First-principles data

rev-vdW-DF2 gives the band of the bend of OH bonded to two Zr (the lower in wavenumber of 2 such; one mode per cell) at the reacting site before the step O-HfCl3* + H2O → O-HfCl2(OH)* + HCl (earlier: HfCl4 binds at O-H and loses Cl as HCl) on hydroxylated m-ZrO2(-111) (4.5 μ-OH per nm²) (1.3 nm² surface cell) (remark: not checked against measurements) an infrared intensity (per cell, field normal to the surface) of 45 km/mol.
PBEsol predicts that the band of the O-H stretch of weakly hydrogen-bonded OH bonded to two Al (the higher in wavenumber of 2 such; one mode per cell) at the reacting site after the step O-SiMe3* + Al2Me6 → O-Al2Me5* + SiMe4 (earlier: SiMe3(NMe2) binds at O-H and loses NMe2 as HNMe2) on OH-terminated α-Al2O3(0001) with 15.3 bridging OH nm⁻² (1.4 nm² surface cell) (remark: not checked against measurements; the product may have lower forms) has an infrared intensity (per cell, field normal to the surface) of 26 km/mol.
PBEsol gives the band of the symmetric C-H stretch of CH2 bonded to C and Si (one mode per cell) at the reacting site before the step O-H* + O-Si(nPr)Cl2* → (O)2Si(nPr)Cl* + HCl (earlier: Si(nPr)Cl3 binds at O-H and loses Cl as HCl) on amorphous SiO2 surface with 4.1 OH groups per nm² (1.5 nm² surface cell) (remark: not checked against measurements; one small patch, and a learned potential made the glass) an infrared intensity (per cell, field normal to the surface) of 0.0 km/mol.
PBEsol gives the band of the antisymmetric Si-C stretch of CH3 bonded to Si (mixed with the rock of CH3 bonded to Si; 2 modes per cell) at the reacting site after the step O-H* + SiMe3Cl → O-SiMe3* + HCl on hydroxylated monoclinic HfO2(-111), with 2.3 terminal OH and 2.3 bridging OH per nm² (1.3 nm² cell) (remark: not checked against measurements; the product may have lower forms; rough, from few k-points) an infrared intensity (per cell, summed over both in-plane directions) of 4.0 km/mol.
rev-vdW-DF2 gives the band of the antisymmetric deformation of CH3 bonded to C (6 modes per cell) at the reacting site after the step AsH2C(CH3)3(g) → AsHC(CH3)3* + H* (at two bonded surface atoms (bare Al and bare As)) on clean AlAs(110) (1.4 nm² cell) (remark: not checked against measurements; the product may have lower forms) an infrared intensity (per cell, field normal to the surface) of 5.1 km/mol.
PBEsol predicts that the band of the rock of CH3 bonded to Si (mixed with the antisymmetric Si-C stretch of CH3 bonded to Si; the 2nd highest in wavenumber of 3 such; 2 modes per cell) at the reacting site after the step SiMe3(NMe2) → SiMe3* + NMe2* on W(110) with 0.5 ML O in threefold hollows, (2×1) (1.1 nm² surface cell) (remark: not checked against measurements; the product may have lower forms) has an infrared intensity (per cell, field normal to the surface) of 2.8 km/mol.
PBEsol predicts that the band of the skeletal bend at Al bonded to four O (mixed with the Ga-O stretch of O bonded to Al, Ga and Zn; the higher in wavenumber of 2 such; one mode per cell) at the reacting site after the step O-AlMe(OiPr)* + H2O → O-Al(OH)(OiPr)* + CH4 (earlier: AlMe2(OiPr) monomer binds at O-H and loses Me as CH4) on amorphous InGaZnO4 surface with 6.9 OH groups per nm² (1.2 nm² surface cell) (remark: not checked against measurements; one small patch, and a learned potential made the glass; the product may have lower forms; less sure, as it couples to atoms that were held; rough, from few k-points) has an infrared intensity (per cell, summed over both in-plane directions) of 58 km/mol.
PBEsol gives the band of the antisymmetric N-H stretch of NH2 bonded to Si (one mode per cell) at the reacting site after the step N-H* + HfCl4 → N-HfCl3* + HCl on β-phase Si3N4 (0001) surface with areal densities of 6.0 NH2/nm² and 6.0 NH/nm² (1.5 nm² surface cell) (remark: not checked against measurements; the product may have lower forms) an infrared intensity (per cell, field normal to the surface) of 2.5 km/mol.
PBEsol gives the band of the Ge-H stretch of GeH bonded to three Ge (one mode per cell) at the reacting site before the step Ge-H* + Hf(NEtMe)4 → Ge-NEtMe* + HfH(NEtMe)3 on H/Ge(100)-(2×1) at 1 ML coverage (one H on each dimerized Ge) (1.3 nm² surface cell) (remark: not checked against measurements; rough, from few k-points) an infrared intensity (per cell, summed over both in-plane directions) of 38 km/mol.
rev-vdW-DF2 predicts that the band of the umbrella of CH3 bonded to C (3 modes per cell) at the reacting site after the step Ru(dmbd)(CO)3 → Ru(dmbd)(CO)2* + CO* (dmbd = 2,3-dimethylbutadiene) on Al(111) (clean) (1.1 nm² surface cell) (remark: not checked against measurements; the product may have lower forms) has an infrared intensity (per cell, field normal to the surface) of 1.7 km/mol.
rev-vdW-DF2 predicts that the band of the rock of SiH3 bonded to Si (2 modes per cell) at the reacting site after the step Si2H6(g) → SiH3* + SiH3* (at the two atoms of one dimer (bare Si and bare Ge)) on otherwise H-passivated Si(001)-(2×1) surface (2.4 nm² surface cell) (remark: not checked against measurements; the product may have lower forms) has an infrared intensity (per cell, field normal to the surface) of 1.3 km/mol.
PBEsol gives the band of the symmetric Rh-F stretch of F bonded to three Rh (one mode per cell) at the reacting site after the step MoF6 → MoF5* + F* on Rh(111) (clean) (1.0 nm² surface cell) (remark: not checked against measurements; the product may have lower forms) an infrared intensity (per cell, field normal to the surface) of 5.0 km/mol.